{"formula": "V2CrSi", "sg": "P42/mmc", "xc": "r²SCAN", "free-carrier plasma frequency [eV]": 2.29, "r.m.s. Fermi speed [×10⁵ m/s]": 2.25, "resistivity–mean free path product (ρλ) [×10⁻¹⁶ Ω m²]": 22.7, "lowest plasma frequency ωp [eV]": 2.15, "maximum plasma frequency [eV]": 2.54, "resistivity–mean free path product along the best axis [×10⁻¹⁶ Ω m²]": 19.1}
{"formula": "tetragonal Pt2AuZn3", "sg": "P4/mmm, tetragonal", "xc": "r²SCAN", "ε″ (interband, 3 eV)": 9.8, "ε″ (interband, 5 eV)": 6.9}
{"formula": "BaHTe", "sg": "R3m", "xc": "r2SCAN+rVV10", "effective mass of electrons [mₑ]": 0.57}
{"formula": "orthorhombic Sr2Au4Zn5", "sg": "Fmmm, orthorhombic", "xc": "r²SCAN", "reflectance at 450 nm [%]": 59, "reflectance at 550 nm [%]": 60, "reflectance at 633 nm [%]": 64, "reflectance at 650 nm [%]": 65}
{"formula": "monoclinic Sr2GdNbO6", "sg": "P21/c, monoclinic", "xc": "r²SCAN", "avg. Bader charge (Sr) [e]": 1.62, "avg. Bader charge (Gd) [e]": 2.12, "avg. Bader charge (Nb) [e]": 2.87, "avg. Bader charge (O) [e]": -1.37}
{"formula": "hexagonal LaScCu4", "sg": "P6/mmm, hexagonal", "xc": "r²SCAN", "computed energy band gap [eV]": 0.00}
{"formula": "Ni5Ga", "sg": "Cmmm", "xc": "r²SCAN", "stiffness matrix element C11 [GPa]": 281, "stiffness matrix element C12 [GPa]": 170, "stiffness matrix element C13 [GPa]": 168, "stiffness matrix element C22 [GPa]": 273, "stiffness matrix element C23 [GPa]": 175, "stiffness matrix element C33 [GPa]": 275}
{"formula": "orthorhombic Na3SrEu2Sb2As", "sg": "Amm2, orthorhombic", "xc": "r2SCAN+rVV10", "avg. Bader charge (Na) [e]": 0.77, "avg. Bader charge (Sr) [e]": 1.37, "avg. Bader charge (Eu) [e]": 1.26, "avg. Bader charge (Sb) [e]": -2.04, "avg. Bader charge (As) [e]": -2.12}